## Zn3RuZr2 (space group #166), neutral zinc vacancy, 24-atom supercell
DFT (PBEsol) results
electronic density of states near the Fermi level (within about 0.4 eV): 0.900 states/eV per atom

## Zn4YMg8 (space group #12), neutral yttrium vacancy, 52-atom supercell
AM05 results
electronic density of states near the Fermi level (within about 0.4 eV): 0.375 states/eV per atom

## VHfO4, (001)-oriented film, ~10 Å slab cut parallel to {110} of the tetragonal parent structure, with S occupying the outermost O sites
hybrid DFT (HSE06) results
remark: doubtful: the k-mesh, or the interpolation on it, may be too coarse
total magnetic moment per atom: 0.2 μB per atom

## ordered SrAgAs0.5Sb0.5 (space group #38)
DFT (PBEsol) results
atomic volume: 26 Å³/atom

## ZrGeO4 (space group I41/a), Pt substituting for Zr, 1 in 4
hybrid DFT (HSE06) results
lattice constant a: 4.833 angstrom
cell length c: 10.74 angstrom
average distance from the dopant site to its 8 nearest neighbors: 2.253 angstrom
change in cell volume per atom: 0.544 %

## Zr2In9 (space group P-3m1), Nb substituting for Zr, 1 in 6
DFT (PBEsol) results
ΔE_sub: 1.4 eV

## PdV4 (space group #69), (100) surface, film thickness 7.7 Å
DFT (r2SCAN) results
E_vac − E_F: 3.9 eV

## SnPd5Se2 (space group #139)
rVV10 results
formation energy per atom: -0.3 eV per atom

## BiCa4Te2I (space group #139), silicon atom occupying a bismuth lattice site, 1 out of 4
DD-RSH-CAM results
remark: doubtful
calculated max. energy gap near E_F: 0.903 eV
calculated E_gap (HOMO-LUMO): 0.903 eV

## InCuAg3 (space group #62), (100) surface, film thickness 13.9 Å
PET-OMAD-S (machine-learned potential) results
surface energy: 1.2 J/m^2

## NiAs-type SnCu (space group P63/mmc), Sb substituting for Cu, 1 in 16
DFT (PBEsol) results
ΔE_sub: 1.3 eV

## NbAsO5 (space group P4/n), (100) surface, 16.5 Å film
MS0 results
E_vac − E_CBM: 5.0 eV

## MgRhNiIn (space group F-43m), (110) surface, 4.4 Å film
hybrid DFT (HSE06) results
remark: doubtful: it includes the strain energy of another functional's geometry
surface energy: 1.3 J/m^2

## Cu8FeBe7 (space group #227), distant dopant pair
DFT (LDA) results
electronic density of states near the Fermi level (within about 0.4 eV): 0.412 states/eV per atom
spin polarization P close to the Fermi level: -32.89 %
cell spin magnetic moment: 3.07 μ_B
largest single-site spin moment (m_max): 1.622 μ_B

## BiPd4La2Sb3 (space group #115), gold atom occupying a palladium lattice site (site 2 of 3), 1 out of 16
r2SCAN+SOC results
remark: doubtful: it includes the strain energy of another functional's geometry
ΔE_sub: 0.6 eV

## Sn2SbSe4 (space group #43), (100) surface, film thickness 3.5 Å
DFT (PBEsol) results
remark: doubtful
E_vac − E_F: 5.1 eV

## YNb2Pd9 (space group P4/mmm), W substituting for Nb, 1 in 8
DFT (r2SCAN) results
ΔE_sub: 2.2 eV

## SnY4PTe2 (space group #10), selenium atom occupying a tellurium lattice site (site 1 of 2), 1 out of 8
DFT (PBEsol) results
electronic density of states near the Fermi level (within about 0.4 eV): 0.310 states/eV per atom

## Re6V5Si (space group #65)
N12 results
formation energy per atom: -0.3 eV per atom

## GaRuZrSc (space group #99)
DFT (r2SCAN) results
electronic density of states near the Fermi level (within about 0.2 eV): 0.299 states/eV per atom
⟨v_F⟩: 3.478 10⁵ m/s

## Sc2HfRu3 (space group P4/mmm), neutral Sc vacancy, 24-atom cell
DFT (PBEsol) results
electronic density of states near the Fermi level (within about 0.4 eV): 0.900 states/eV per atom

## Al3MoNb12 (space group #47)
hybrid DFT (HSE06) results
electronic density of states near the Fermi level (within about 0.4 eV): 0.751 states/eV per atom

## NiLaP (space group #194), palladium atom occupying a nickel lattice site, 1 out of 12
optB88-vdW results
electronic density of states near the Fermi level (within about 0.4 eV): 0.570 states/eV per atom

## ordered Ti0.5Zr1.5Pd (space group #99)
DFT (PBEsol) results
bulk modulus K: 139 GPa